amorphous SiO2 surface with an OH density of 4.1 nm⁻², reaction O-H* + Hf(NMe2)4 → O-Hf(NMe2)3* + HNMe2 (Hf(NMe2)4 = tetrakis(dimethylamido)hafnium) at a full inhibitor layer of acetic acid (bound by AcOH + OH* → C2H3O2* + H2O; 3.4 per nm²), 1.45 nm² supercell, gas pressure 10 Pa; transition-state theory on HSE06-D3(BJ)//r²SCAN+rVV10 (remark: not checked against measurements; from a constrained structure, not a true saddle; one patch of a glass that a learned potential made; the slab has a lower form; with estimated vibrations); log10 of the net rate per site in s⁻¹ at 150 °C, ignoring competing reactions: -9.8; log10 of the net rate per site in s⁻¹ at 250 °C, ignoring competing reactions: -9.0; log10 of the net rate per site in s⁻¹ at 350 °C, ignoring competing reactions: -8.4
bare C54-TiSi2(001), reaction MoO2Cl2 → MoO2Cl* + Cl* at a full inhibitor layer of butanal (bound by butanal → C4H7O* + H*; 3.8 per nm²), less one molecule per cell,, 1.57 nm² cell, gas at 10 Pa; transition-state theory on rev-vdW-DF2//r²SCAN+rVV10 (remark: not checked against measurements; an unconfirmed saddle; other bonds change too; the inhibitors move aside, over an unknown barrier; the product can fall back, so it assumes a further step that takes 1 s; the slab has a lower form; with estimated vibrations); log10 of the net rate per site in s⁻¹ at 250 °C, ignoring competing reactions: 4.2; log10 of the net rate per site in s⁻¹ at 400 °C, ignoring competing reactions: 3.9; log10 of the net rate per site in s⁻¹ at 550 °C, ignoring competing reactions: 3.4
amorphous Al2O3 surface with an OH density of 7.2 nm⁻², reaction O-H* + MoO2Cl2 → O-MoO2Cl* + HCl at a full inhibitor layer of chlorotrimethylsilane (bound by SiMe3Cl + H* → SiC3H9* + HCl; 2.7 per nm²), 1.11 nm² supercell, gas pressure 10 Pa; transition-state theory on ωB97M-V//r²SCAN+rVV10 (remark: not checked against measurements; one patch of a glass that a learned potential made; the slab has a lower form; with estimated vibrations); log10 of the net rate per site in s⁻¹ at 250 °C, ignoring competing reactions: -2.8; log10 of the net rate per site in s⁻¹ at 400 °C, ignoring competing reactions: -2.5; log10 of the net rate per site in s⁻¹ at 550 °C, ignoring competing reactions: -2.2
amorphous Si3N4 surface with 4.3 NH2 nm⁻² and 4.3 NH nm⁻², reaction N-H* + Ru(EtCp)2 → N-Ru(EtCp)* + EtCpH (Ru(EtCp)2 = bis(ethylcyclopentadienyl)ruthenium) at a full inhibitor layer of butanoic acid (bound by nPrCOOH + NH2* → C4H7O2* + NH3; 4.3 per nm²), 1.16 nm² supercell, gas pressure 10 Pa; transition-state theory on optB88-vdW//r²SCAN+rVV10 (remark: not checked against measurements; from a constrained structure, not a true saddle; its edge-sharing tetrahedra may be unusually reactive; one patch of a glass that a learned potential made; the final products' energy is unknown; the slab has a lower form; with estimated vibrations); log10 of the net rate per site in s⁻¹ at 150 °C, ignoring competing reactions: -62.9; log10 of the net rate per site in s⁻¹ at 250 °C, ignoring competing reactions: -51.2; log10 of the net rate per site in s⁻¹ at 350 °C, ignoring competing reactions: -43.2
clean Cu(111), reaction Si(nPr)Cl3 → SiC3H7Cl2* + Cl* (Si(nPr)Cl3 = trichloro(propyl)silane), 0.88 nm² supercell, gas pressure 10 Pa; transition-state theory on optB88-vdW//r²SCAN+rVV10 (remark: r2SCAN+rVV10 missed its lab check on sticking probabilities; with estimated vibrations); log10 of the net rate per site in s⁻¹ at 150 °C, ignoring competing reactions: -4.7; log10 of the net rate per site in s⁻¹ at 250 °C, ignoring competing reactions: -3.9; log10 of the net rate per site in s⁻¹ at 350 °C, ignoring competing reactions: -4.7; log10 of the net rate per site in s⁻¹ at 450 °C, ignoring competing reactions: -5.8
clean W(110), reaction Hf(NMe2)4 → C8H23HfN4* + H* (by C-H scission; Hf(NMe2)4 = tetrakis(dimethylamido)hafnium) at a full inhibitor layer of butanal (bound by butanal → C4H7O* + ½ H2; 4.0 per nm²), 1.48 nm² supercell, gas pressure 10 Pa; transition-state theory on optB88-vdW//r²SCAN+rVV10 (remark: not checked against measurements; a product has no bond to the surface, and might desorb; an unconfirmed saddle; assumes that the H is carried off; with estimated vibrations); log10 of the net rate per site in s⁻¹ at 150 °C, ignoring competing reactions: -12.0; log10 of the net rate per site in s⁻¹ at 250 °C, ignoring competing reactions: -11.0; log10 of the net rate per site in s⁻¹ at 350 °C, ignoring competing reactions: -10.3
amorphous HfO2 surface with an OH density of 6.7 nm⁻², reaction [C6H6N]* + MoO2Cl2 → Cl* + [C6H6N]MoO2Cl at a full inhibitor layer of aniline (bound by aniline + OH* → C6H6N* + H2O; 4.2 per nm²), less one molecule per cell,, 1.19 nm² supercell, gas pressure 10 Pa; transition-state theory on rev-vdW-DF2//r²SCAN+rVV10 (remark: not checked against measurements; from a constrained structure, not a true saddle; in the adsorbed product the ligand only bridges to the surface; one patch of a glass that a learned potential made; the constraint may raise the top; with estimated vibrations); log10 of the net rate per site in s⁻¹ at 250 °C, ignoring competing reactions: -2.5; log10 of the net rate per site in s⁻¹ at 400 °C, ignoring competing reactions: -2.2; log10 of the net rate per site in s⁻¹ at 550 °C, ignoring competing reactions: -2.0
Cu2O(100) with 5.6×10¹⁴ cm⁻² bridging OH (copper native oxide model), reaction HfCl4 → HfCl3* + Cl* (with one of the surface's OH pulled off it and onto the Hf), 1.43 nm² supercell, gas pressure 10 Pa; transition-state theory on HSE06-D3(BJ)//r²SCAN+rVV10 (remark: r2SCAN+rVV10 missed its lab check on sticking probabilities; a lower path may exist; the product can fall back, so it assumes a further step that takes 1 s); log10 of the net rate per site in s⁻¹ at 150 °C, ignoring competing reactions: 3.9; log10 of the net rate per site in s⁻¹ at 250 °C, ignoring competing reactions: 3.4; log10 of the net rate per site in s⁻¹ at 350 °C, ignoring competing reactions: 3.0; log10 of the net rate per site in s⁻¹ at 450 °C, ignoring competing reactions: 2.2
clean Ru(0001), reaction Hf(NMe2)4 → C8H23HfN4* + H* (by C-H scission; Hf(NMe2)4 = tetrakis(dimethylamido)hafnium) at a full inhibitor layer of acetylacetone (enol) (bound by Hacac → C5H7O2* + ½ H2; 2.5 per nm²), less one molecule per cell,, 1.57 nm² supercell, gas pressure 10 Pa; transition-state theory on rev-vdW-DF2//r²SCAN+rVV10 (remark: not checked against measurements; assumes that the H is carried off; with estimated vibrations); log10 of the net rate per site in s⁻¹ at 150 °C, ignoring competing reactions: -2.6; log10 of the net rate per site in s⁻¹ at 250 °C, ignoring competing reactions: -3.4; log10 of the net rate per site in s⁻¹ at 350 °C, ignoring competing reactions: -3.9
amorphous InGaZnO4 surface with an OH density of 6.9 nm⁻², reaction HfCl4 → HfCl3* + Cl* at a full inhibitor layer of (dimethylamino)trimethylsilane (bound by SiMe3(NMe2) + H* → SiC3H9* + C2H7N; 3.4 per nm²), less one molecule per cell,, 1.16 nm² supercell, gas pressure 10 Pa; transition-state theory on r²SCAN+rVV10 (remark: not checked against measurements; from a constrained structure, not a true saddle; one patch of a glass that a learned potential made; the product can fall back, so it assumes a further step that takes 1 s; the slab has a lower form; the top may be a constrained point on the way into the layer; with estimated vibrations); log10 of the net rate per site in s⁻¹ at 150 °C, ignoring competing reactions: 3.4; log10 of the net rate per site in s⁻¹ at 250 °C, ignoring competing reactions: 2.7; log10 of the net rate per site in s⁻¹ at 350 °C, ignoring competing reactions: 1.3
clean Mo(110), reaction MoOCl4 → MoCl4* + O* at a full inhibitor layer of butanethiol (bound by BuSH → C4H9S* + ½ H2; 5.9 per nm²), 1.54 nm² supercell, gas pressure 10 Pa; transition-state theory on r²SCAN+rVV10 (remark: not checked against measurements; each molecule is taken to wait as the bound ion; from a constrained structure, not a true saddle; the adsorbed precursor is ionized, so this holds only at about one per cell; the inhibitors move aside, over an unknown barrier; the product can fall back, so it assumes a further step that takes 1 s; the top may be a constrained point on the way into the layer; with estimated vibrations); log10 of the net rate per site in s⁻¹ at 250 °C, ignoring competing reactions: -0.3; log10 of the net rate per site in s⁻¹ at 400 °C, ignoring competing reactions: -0.5; log10 of the net rate per site in s⁻¹ at 550 °C, ignoring competing reactions: -1.3
amorphous Si2N2O (1.7 NH2/nm², 3.4 OH/nm², 3.4 NH/nm²), reaction O-H* + MoO2Cl2 → O-MoO2Cl* + HCl at a full inhibitor layer of (dimethylamino)trimethylsilane (bound by SiMe3(NMe2) + H* → SiC3H9* + C2H7N; 2.5 per nm²), less one molecule per cell,, 1.18 nm² supercell, gas pressure 10 Pa; transition-state theory on HSE06-D3(BJ)//r²SCAN+rVV10 (remark: not checked against measurements; its edge-sharing tetrahedra may be unusually reactive; one patch of a glass that a learned potential made; the slab has a lower form; with estimated vibrations); log10 of the net rate per site in s⁻¹ at 250 °C, ignoring competing reactions: 4.2; log10 of the net rate per site in s⁻¹ at 400 °C, ignoring competing reactions: 3.7; log10 of the net rate per site in s⁻¹ at 550 °C, ignoring competing reactions: 2.8
hydroxylated rutile SnO2(110), with 4.7 terminal OH and 4.7 bridging OH per nm², reaction O-H* + SiMe3(NMe2) → O-SiMe3* + HNMe2 (SiMe3(NMe2) = (dimethylamino)trimethylsilane), 1.29 nm² supercell, gas pressure 10 Pa; transition-state theory on optB88-vdW//r²SCAN+rVV10 (remark: r2SCAN+rVV10 missed its lab check on sticking probabilities; a lower path may exist; a lower, reacted state exists; sensitive to the slab's thickness); log10 of the net rate per site in s⁻¹ at 150 °C, ignoring competing reactions: -1.8; log10 of the net rate per site in s⁻¹ at 250 °C, ignoring competing reactions: -1.9; log10 of the net rate per site in s⁻¹ at 350 °C, ignoring competing reactions: -2.0; log10 of the net rate per site in s⁻¹ at 450 °C, ignoring competing reactions: -2.0
TiN(100) (clean surface), reaction Ru(EtCp)2 → C14H17Ru* + H* (by C-H scission, on the surface's metal atoms; Ru(EtCp)2 = bis(ethylcyclopentadienyl)ruthenium) at a full inhibitor layer of hexanethiol (bound by HexSH → C6H13S* + ½ H2; 5.6 per nm²), less one molecule per cell,, 1.78 nm² supercell, gas pressure 10 Pa; transition-state theory on optB88-vdW//r²SCAN+rVV10 (remark: not checked against measurements; from a constrained structure, not a true saddle; the final products' energy is unknown; with estimated vibrations); log10 of the net rate per site in s⁻¹ at 150 °C, ignoring competing reactions: -29.1; log10 of the net rate per site in s⁻¹ at 250 °C, ignoring competing reactions: -23.7; log10 of the net rate per site in s⁻¹ at 350 °C, ignoring competing reactions: -20.0
hydroxylated m-ZrO2(-111), bridging OH coverage 4.5 nm⁻², reaction Ru(PhEt)(Et-chd) → Ru(PhEt)* + Et-chd (Ru(PhEt)(Et-chd) = (1-ethyl-1,4-cyclohexadiene)(ethylbenzene)ruthenium), 1.33 nm² supercell, gas pressure 10 Pa; transition-state theory on r²SCAN+rVV10 (remark: this method missed its lab check on sticking probabilities; a lower path may exist; a structure isn't fully relaxed; with estimated vibrations); log10 of the net rate per site in s⁻¹ at 150 °C, ignoring competing reactions: -15.5; log10 of the net rate per site in s⁻¹ at 250 °C, ignoring competing reactions: -12.9; log10 of the net rate per site in s⁻¹ at 350 °C, ignoring competing reactions: -11.0; log10 of the net rate per site in s⁻¹ at 450 °C, ignoring competing reactions: -9.7
amorphous TiO2 surface with an OH density of 4.1 nm⁻², reaction O-[C3H9Si]* + HfCl4 → O-HfCl3* + [C3H9Si]Cl at a full inhibitor layer of (dimethylamino)trimethylsilane (bound by SiMe3(NMe2) + H* → SiC3H9* + C2H7N; 3.4 per nm²), 1.46 nm² supercell, gas pressure 10 Pa; transition-state theory on optB88-vdW//r²SCAN+rVV10 (remark: not checked against measurements; from a constrained structure, not a true saddle; includes a rearrangement of the surface; one patch of a glass that a learned potential made; the top may be a constrained point on the way into the layer; with estimated vibrations); log10 of the net rate per site in s⁻¹ at 150 °C, ignoring competing reactions: -0.6; log10 of the net rate per site in s⁻¹ at 250 °C, ignoring competing reactions: -0.6; log10 of the net rate per site in s⁻¹ at 350 °C, ignoring competing reactions: -0.6
Si(100)-(2×1), with one H on each dimer atom, reaction AsH3 → AsH2* + H* (opening one of the surface's Si-Si bonds), 1.18 nm² cell, gas at 10 Pa; transition-state theory on optB88-vdW//r²SCAN+rVV10 (remark: r2SCAN+rVV10 missed its lab check on sticking probabilities); log10 of the net rate per site in s⁻¹ at 150 °C, ignoring competing reactions: -16.9; log10 of the net rate per site in s⁻¹ at 250 °C, ignoring competing reactions: -13.4; log10 of the net rate per site in s⁻¹ at 350 °C, ignoring competing reactions: -11.0; log10 of the net rate per site in s⁻¹ at 450 °C, ignoring competing reactions: -9.3